Simulation summary

According to ωB97M-V//ωB97X-D3(BJ), the gas-phase dissociation i-C4H10 → tBu + H (parent molecule: isobutane) (remark: not checked against measurements) has a bond dissociation energy at 0 K of 4.04 eV.
At the B2GP-PLYP-D3(BJ)//ωB97X-D3(BJ) level, the gas-phase dissociation WOCl4(NHMe2) → WOCl4 + HNMe2 (remark: not checked against measurements) shows a bond dissociation energy at 0 K of 1.18 eV.
According to PBE0-D3(BJ)//ωB97X-D3(BJ), the removal of one bromine atom from an isolated TaBr2 molecule to leave TaBr (remark: not checked against measurements; includes a large, rough spin-orbit shift; a ground state's spin is unsure) has a bond dissociation energy at 0 K of 4.65 eV.
At the r2SCAN-D4//ωB97X-D3(BJ) level, cleavage of the C2H–CN bond in gas-phase HC3N (parent molecule: cyanoacetylene) (remark: not checked against measurements) shows a bond dissociation energy at 0 K of 6.57 eV.
At the PBE0-D3(BJ)//ωB97X-D3(BJ) level, the gas-phase dissociation Ta(NtBu)(NH2) → Ta(NtBu) + NH2 (remark: not checked against measurements) shows a bond dissociation energy at 0 K of 4.10 eV.
According to PBE0-D3(BJ)//ωB97X-D3(BJ), the gas-phase dissociation TiCpF3 → TiF3 + Cp (remark: not checked against measurements) has a bond dissociation energy at 0 K of 3.06 eV.
According to r2SCAN-D4//ωB97X-D3(BJ), the gas-phase dissociation V(NMe2)4 → V(NMe2)3 + NMe2 (remark: not checked against measurements) has a bond dissociation energy at 0 K of 3.03 eV.
According to ωB97M-V//ωB97X-D3(BJ), the reaction MnS(g) → Mn(g) + S(g) (remark: not checked against measurements) has a bond dissociation energy at 0 K of 2.72 eV.